DFT results

With r2SCAN+rVV10, we obtain for InSbTe₂ (P2₁/m) a N(E_F) of 0.14 per eV per atom.

Calculations on LaPt5Sn2 (Immm) with r²SCAN yield a N(E_F) of 0.62 per eV per atom.